Calculated properties

Q: What does ωB97X-D3(BJ) give for the reactant complex of the gas-phase oxidative addition MoCp2 + SiH2Cl2 → MoH(SiHCl2)Cp2 (in the S = 1 spin state)?
A: The Si-H distance (bond that the reaction breaks) is 1.47 Å, the Si-H Mayer bond order (bond that the reaction breaks) is 0.94, the Mo-Si distance (bond that the reaction forms) is 4.39 Å, the Mo-Si Mayer bond order (bond that the reaction forms) is 0.00, the Mo-H distance (bond that the reaction forms) is 3.38 Å and the Mo-H Mayer bond order (bond that the reaction forms) is 0.00.

Task: estimate the B3LYP-D4/C-PCM result for the first transition state in the aqueous oxidation of the Si-H bond of Si(SiH3)3-H (a cluster model of silicon) by H2O2 with NH3 (3 further explicit waters, etchant at 1 mol/L, its parts already together, multistep oxidation; at this point: Si-O forms).
Answer: Si-H distance (bond to the leaving group) 1.547 Å, magnitude of the imaginary frequency 66 cm-1, Si-O distance (forming bond) 2.203 Å and angle between the forming bond and the bond to the leaving group 177 degrees

Q: What does ωB97X-D3(BJ) give for the reactant complex of the gas-phase ligand exchange SiH(CH3)3 + Al(CH3)3 → Si(CH3)4 + AlH(CH3)2 (singlet)?
A: The Si-H distance (bond that the reaction breaks) is 1.51 Å, the Si-H Mayer bond order (bond that the reaction breaks) is 0.74, the Al-C distance (bond that the reaction breaks) is 1.97 Å, the Al-C Mayer bond order (bond that the reaction breaks) is 1.04, the Si-C distance (bond that the reaction forms) is 3.63 Å and the Si-C Mayer bond order (bond that the reaction forms) is 0.00.

Q: What does B3LYP-D4/C-PCM give for the first transition state in the aqueous cleavage of the Si-H bond of Si(OSiH3)3-H (a cluster model of silicon's native oxide) by HF (3 further explicit waters, etchant at 1 mol/L, associative path; at this point: Si-F forms and H transfer)?
A: The Si-H distance (bond to the leaving group) is 1.465 Å, the magnitude of the imaginary frequency is 146 cm-1, the Si-F distance (forming bond) is 2.080 Å and the angle between the forming bond and the bond to the leaving group is 79 degrees.

Q: What does B3LYP-D4/C-PCM give for the intermediate in the aqueous cleavage of the Si-H bond of Si(OSiH3)(SiH3)(OH)-H (a cluster model of silicon with oxygen) by HF (3 further explicit waters, etchant at 1 mol/L, associative path; at this point: adduct)?
A: The Si-H distance (bond to the leaving group) is 1.476 Å, the Si-F distance (new bond) is 1.698 Å and the angle between the new bond and the bond to the leaving group is 96 degrees.

Task: estimate the B3LYP-D4/C-PCM result for the transition state in the aqueous cleavage of the Si-H bond of Si(SiH3)3-H (a cluster model of silicon) by two HF (3 further explicit waters, etchant at 1 mol/L, its parts already together, direct path with no adduct; at this point: Si-F forms, Si-H breaks and 5 H transfers).
Answer: Si-H distance (bond to the leaving group) 1.785 Å, magnitude of the imaginary frequency 902 cm-1, Si-F distance (forming bond) 1.799 Å and angle between the forming bond and the bond to the leaving group 179 degrees

Task: estimate the ωB97X-D3(BJ) result for gaseous SiH3(dmae) (name: (2-dimethylaminoethoxy)silane).
Answer: Si-H distance (center to ligand) 1.488 Å, Si-O distance 1.657 Å, Si-N distance 2.648 Å, smallest H-Si-H angle 105 degrees, largest H-Si-H angle 112 degrees and smallest H-Si-N angle 75 degrees

Q: What does ωB97X-D3(BJ) give for the gas-phase oxidative-addition TS for PtCl₂(CO)₂ + SiH₂Cl₂ → PtH(SiHCl₂)Cl₂(CO)₂ (along the singlet reaction coordinate)?
A: The Si-H distance (breaking bond) is 1.61 Å, the Si-H Mayer bond order (breaking bond) is 0.70, the Pt-Si distance (forming bond) is 2.62 Å, the Pt-Si Mayer bond order (forming bond) is 0.30, the Pt-H distance (forming bond) is 1.77 Å and the Pt-H Mayer bond order (forming bond) is 0.24.

Task: estimate the PBE0-D3(BJ) result for gaseous [SiH2]2.
Answer: Si-H distance (centre to ligand) 1.480 Å, intrinsic atomic orbital charge on the central Si 0.14 e and distance between the two central atoms 2.145 Å

Q: What does B3LYP-D4/C-PCM give for the intermediate in the aqueous oxidation of the Si-H bond of Si(SiH3)2F-H (a cluster model of silicon) by peracetic acid (3 further explicit waters, etchant at 1 mol/L, multistep oxidation; at this point: adduct)?
A: The Si-H distance (bond to the leaving group) is 1.489 Å, the Si-O distance (new bond) is 1.981 Å and the angle between the new bond and the bond to the leaving group is 80 degrees.

Q: What does B3LYP-D4/C-PCM give for the first transition state in the aqueous cleavage of the Si-H bond of SiH2(SiH3)-H (a cluster model of silicon) by F⁻ (3 further explicit waters, etchant at 1 mol/L, associative path; at this point: Si-F forms)?
A: The Si-H distance (bond to the leaving group) is 1.486 Å, the magnitude of the imaginary frequency is 86 cm-1, the Si-F distance (forming bond) is 2.128 Å and the angle between the forming bond and the bond to the leaving group is 82 degrees.

Q: What does ωB97X-D3(BJ) give for gaseous SiH2Me⁺ (singlet, cation of: dihydrido(methyl)silicon)?
A: The Si-H distance (center to ligand) is 1.469 Å, the Si-C distance is 1.810 Å, the smallest C-Si-H angle is 121 degrees, the largest C-Si-H angle is 122 degrees and the H-Si-H angle is 117 degrees.